## half-Heusler MgCuSb (space group F-43m)
r2SCAN with spin–orbit coupling results
remark: The undoped crystal's own electrons and holes change the coefficient by 10 μV/K or more up to 10²¹ per cm³ at 300 K, up to 10²¹ at 600 K and up to 10²¹ at 900 K, and the second set's often at heavier doping and lower temperature too. Those values hang on the overlap, and on giving electrons and holes the same relaxation time. r2SCAN can close a real gap. HSE06 gives these bands no gap
undoped Seebeck coefficient with scattering by density of states (300 K): 0 μV/K
undoped Seebeck coefficient with scattering by density of states (600 K): 2 μV/K
undoped Seebeck coefficient with scattering by density of states (900 K): 5 μV/K

## AgHg2GaS4 (space group I-42m)
HSE06 with spin–orbit coupling results
undoped Seebeck coefficient with scattering by density of states (900 K): -627 μV/K

## MgBe2P2 (space group P-3m1)
r2SCAN with spin–orbit coupling results
remark: The undoped crystal's own electrons and holes change the coefficient by 10 μV/K or more up to 10¹⁸ per cm³ at 900 K, and the second set's often at heavier doping and lower temperature too. Those values hang on the gap, and on giving electrons and holes the same relaxation time. r2SCAN usually makes a gap too narrow. HSE06 gives these bands a gap of 1.26 eV
undoped Seebeck coefficient with scattering by density of states (600 K): -674 μV/K
undoped Seebeck coefficient with scattering by density of states (900 K): -485 μV/K

## PtGe2Te2Se2 (space group C2/m)
HSE06 with spin–orbit coupling results
undoped Seebeck coefficient with scattering by density of states (300 K): -647 μV/K
undoped Seebeck coefficient with scattering by density of states (600 K): -313 μV/K
undoped Seebeck coefficient with scattering by density of states (900 K): -190 μV/K

## Cs2PdI2Br4 (space group I4/mmm)
HSE06 with spin–orbit coupling results
undoped Seebeck coefficient with scattering by density of states (600 K): -838 μV/K
undoped Seebeck coefficient with scattering by density of states (900 K): -604 μV/K

## GeIr2Se5 (space group P2/m)
r2SCAN with spin–orbit coupling results
remark: The undoped crystal's own electrons and holes change the coefficient by 10 μV/K or more up to 10¹⁸ per cm³ at 600 K and up to 10¹⁹ at 900 K, and the second set's often at heavier doping and lower temperature too. Those values, of which some even have their sign reversed, hang on the gap, and on giving electrons and holes the same relaxation time. r2SCAN usually makes a gap too narrow. HSE06 gives these bands a gap of 1.30 eV
undoped Seebeck coefficient with scattering by density of states (600 K): -660 μV/K
undoped Seebeck coefficient with scattering by density of states (900 K): -446 μV/K

## MgZnSi2As4 (space group I-4)
HSE06 with spin–orbit coupling results
undoped Seebeck coefficient with scattering by density of states (900 K): -456 μV/K

## Dy3InC (space group Pm-3m)
HSE06 hybrid DFT results
undoped Seebeck coefficient with scattering by density of states (300 K): 21 μV/K
undoped Seebeck coefficient with scattering by density of states (600 K): 18 μV/K
undoped Seebeck coefficient with scattering by density of states (900 K): 5 μV/K

## ZrSe2 (space group R-3m)
r2SCAN with spin–orbit coupling results
remark: The undoped crystal's own electrons and holes change the coefficient by 10 μV/K or more up to 10¹⁹ per cm³ at 600 K and up to 10¹⁹ at 900 K, and the second set's often at heavier doping and lower temperature too. Those values, of which some even have their sign reversed, hang on the gap, and on giving electrons and holes the same relaxation time. r2SCAN usually makes a gap too narrow. HSE06 gives these bands a gap of 0.71 eV
undoped Seebeck coefficient with scattering by density of states (300 K): 497 μV/K
undoped Seebeck coefficient with scattering by density of states (600 K): 184 μV/K
undoped Seebeck coefficient with scattering by density of states (900 K): 87 μV/K

## Hf2TiNi4Sb4 (space group I-42m)
HSE06 with spin–orbit coupling results
undoped Seebeck coefficient with scattering by density of states (600 K): 100 μV/K
undoped Seebeck coefficient with scattering by density of states (900 K): 41 μV/K

## Te2Se (space group P6_3mc)
r2SCAN with spin–orbit coupling results
remark: The undoped crystal's own electrons and holes change the coefficient by 10 μV/K or more up to 10¹⁹ per cm³ at 600 K and up to 10²⁰ at 900 K, and the second set's often at heavier doping and lower temperature too. Those values, of which some even have their sign reversed, hang on the gap, and on giving electrons and holes the same relaxation time. r2SCAN usually makes a gap too narrow. HSE06 gives these bands a gap of 0.41 eV
undoped Seebeck coefficient with scattering by density of states (300 K): -503 μV/K
undoped Seebeck coefficient with scattering by density of states (600 K): -247 μV/K
undoped Seebeck coefficient with scattering by density of states (900 K): -161 μV/K

## anti-K2NiF4-type Ca4Sb2O
r2SCAN with spin–orbit coupling results
undoped Seebeck coefficient with scattering by density of states (600 K): -589 μV/K
undoped Seebeck coefficient with scattering by density of states (900 K): -407 μV/K

## MgBe2As2 (space group P-3m1)
HSE06 with spin–orbit coupling results
undoped Seebeck coefficient with scattering by density of states (600 K): -266 μV/K
undoped Seebeck coefficient with scattering by density of states (900 K): -272 μV/K

## SrAu2P4 (space group Fddd)
r2SCAN with spin–orbit coupling results
remark: The undoped crystal's own electrons and holes change the coefficient by 10 μV/K or more up to 10¹⁸ per cm³ at 300 K, up to 10¹⁹ at 600 K and up to 10²⁰ at 900 K, and the second set's often at heavier doping and lower temperature too. Those values hang on the gap, and on giving electrons and holes the same relaxation time. r2SCAN usually makes a gap too narrow. HSE06 gives these bands a gap of 0.45 eV
undoped Seebeck coefficient with scattering by density of states (300 K): -104 μV/K
undoped Seebeck coefficient with scattering by density of states (600 K): 77 μV/K
undoped Seebeck coefficient with scattering by density of states (900 K): 128 μV/K

## PdSe2 (space group C2/c)
r2SCAN with spin–orbit coupling results
remark: The undoped crystal's own electrons and holes change the coefficient by 10 μV/K or more up to 10¹⁹ per cm³ at 300 K, up to 10²⁰ at 600 K and up to 10²¹ at 900 K, and the second set's often at heavier doping and lower temperature too. Those values, of which some even have their sign reversed, hang on the gap, and on giving electrons and holes the same relaxation time. r2SCAN usually makes a gap too narrow. HSE06 gives these bands a gap of 0.71 eV
undoped Seebeck coefficient with scattering by density of states (300 K): -240 μV/K
undoped Seebeck coefficient with scattering by density of states (600 K): -175 μV/K
undoped Seebeck coefficient with scattering by density of states (900 K): -137 μV/K

## InAlO2 (space group R-3m)
HSE06 with spin–orbit coupling results
undoped Seebeck coefficient with scattering by density of states (300 K): 509 μV/K
undoped Seebeck coefficient with scattering by density of states (600 K): 332 μV/K
undoped Seebeck coefficient with scattering by density of states (900 K): 244 μV/K

## NbTe4 (space group P4/mcc)
r2SCAN with spin–orbit coupling results
remark: The undoped crystal's own electrons and holes change the coefficient by 10 μV/K or more up to 10²¹ per cm³ at 300 K, up to 10²¹ at 600 K and up to 10²¹ at 900 K, and the second set's often at heavier doping and lower temperature too. Those values, of which some even have their sign reversed, hang on the overlap, and on giving electrons and holes the same relaxation time. r2SCAN can close a real gap. HSE06 gives these bands no gap
undoped Seebeck coefficient with scattering by density of states (300 K): -3 μV/K
undoped Seebeck coefficient with scattering by density of states (600 K): -6 μV/K
undoped Seebeck coefficient with scattering by density of states (900 K): -5 μV/K

## NdSb (space group Fm-3m)
r2SCAN with spin–orbit coupling results
remark: The undoped crystal's own electrons and holes change the coefficient by 10 μV/K or more up to 10²¹ per cm³ at 300 K, up to 10²¹ at 600 K and up to 10²¹ at 900 K, and the second set's often at heavier doping and lower temperature too. Those values, of which some even have their sign reversed, hang on the overlap, and on giving electrons and holes the same relaxation time. r2SCAN can close a real gap. In the DFT code and without spin-orbit coupling, HSE06 gives these bands no gap
undoped Seebeck coefficient with scattering by density of states (300 K): -3 μV/K
undoped Seebeck coefficient with scattering by density of states (600 K): -7 μV/K
undoped Seebeck coefficient with scattering by density of states (900 K): -9 μV/K

## Hg2BeTe3 (space group Cmc2_1)
HSE06 with spin–orbit coupling results
undoped Seebeck coefficient with scattering by density of states (600 K): -780 μV/K
undoped Seebeck coefficient with scattering by density of states (900 K): -525 μV/K

## Hg3CdSe4 (space group Pmn2_1)
r2SCAN with spin–orbit coupling results
remark: The undoped crystal's own electrons and holes change the coefficient by 10 μV/K or more up to 10¹⁹ per cm³ at 300 K, up to 10²⁰ at 600 K and up to 10²⁰ at 900 K, and the second set's often at heavier doping and lower temperature too. Those values, of which some even have their sign reversed, hang on the gap, and on giving electrons and holes the same relaxation time. r2SCAN can close a real gap. HSE06 gives these bands a gap of 0.21 eV
undoped Seebeck coefficient with scattering by density of states (300 K): -72 μV/K
undoped Seebeck coefficient with scattering by density of states (600 K): -53 μV/K
undoped Seebeck coefficient with scattering by density of states (900 K): -46 μV/K

## SrWON2 (space group P1)
HSE06 with spin–orbit coupling results
undoped Seebeck coefficient with scattering by density of states (900 K): -504 μV/K

## LiYbSb (space group Pnma)
r2SCAN with spin–orbit coupling results
remark: The undoped crystal's own electrons and holes change the coefficient by 10 μV/K or more up to 10²¹ per cm³ at 300 K, up to 10²¹ at 600 K and up to 10²¹ at 900 K, and the second set's often at heavier doping and lower temperature too. Those values, of which some even have their sign reversed, hang on the overlap, and on giving electrons and holes the same relaxation time. r2SCAN can close a real gap; The holes are so heavy that they may hop rather than move in bands, which the calculation assumes
undoped Seebeck coefficient with scattering by density of states (300 K): -106 μV/K
undoped Seebeck coefficient with scattering by density of states (600 K): -65 μV/K
undoped Seebeck coefficient with scattering by density of states (900 K): -44 μV/K

## Ag3AsS3 (space group R3c)
r2SCAN with spin–orbit coupling results
undoped Seebeck coefficient with scattering by density of states (900 K): 537 μV/K

## SrCa2BN3 (space group P4/mmm)
HSE06 with spin–orbit coupling results
undoped Seebeck coefficient with scattering by density of states (600 K): -689 μV/K
undoped Seebeck coefficient with scattering by density of states (900 K): -469 μV/K

## Ba2SrCa3Te6 (space group C2/m)
HSE06 with spin–orbit coupling results
undoped Seebeck coefficient with scattering by density of states (900 K): -102 μV/K

## AgHg2InS4 (space group Cm)
HSE06 with spin–orbit coupling results
undoped Seebeck coefficient with scattering by density of states (600 K): -563 μV/K
undoped Seebeck coefficient with scattering by density of states (900 K): -367 μV/K

## ScTaS4 (space group P2/m)
HSE06 with spin–orbit coupling results
undoped Seebeck coefficient with scattering by density of states (600 K): -138 μV/K
undoped Seebeck coefficient with scattering by density of states (900 K): -113 μV/K

## Cd2Si2AsP3 (space group C2)
HSE06 with spin–orbit coupling results
undoped Seebeck coefficient with scattering by density of states (900 K): -783 μV/K

## Bi4SnTe7 (space group P-3m1)
HSE06 with spin–orbit coupling results
undoped Seebeck coefficient with scattering by density of states (300 K): -107 μV/K
undoped Seebeck coefficient with scattering by density of states (600 K): -84 μV/K
undoped Seebeck coefficient with scattering by density of states (900 K): -86 μV/K

## Bi2OS2 (space group P4/nmm)
r2SCAN with spin–orbit coupling results
remark: The undoped crystal's own electrons and holes change the coefficient by 10 μV/K or more up to 10¹⁸ per cm³ at 600 K and up to 10¹⁹ at 900 K, and the second set's often at heavier doping and lower temperature too. Those values, of which some even have their sign reversed, hang on the gap, and on giving electrons and holes the same relaxation time. r2SCAN usually makes a gap too narrow. HSE06 gives these bands a gap of 0.64 eV
undoped Seebeck coefficient with scattering by density of states (300 K): -199 μV/K
undoped Seebeck coefficient with scattering by density of states (600 K): -102 μV/K
undoped Seebeck coefficient with scattering by density of states (900 K): -79 μV/K

## orthorhombic BaNi2P4
HSE06 with spin–orbit coupling results
undoped Seebeck coefficient with scattering by density of states (300 K): -3 μV/K
undoped Seebeck coefficient with scattering by density of states (600 K): -4 μV/K
undoped Seebeck coefficient with scattering by density of states (900 K): -5 μV/K

## CdAl4P4Se (space group R3m)
r2SCAN with spin–orbit coupling results
undoped Seebeck coefficient with scattering by density of states (900 K): -658 μV/K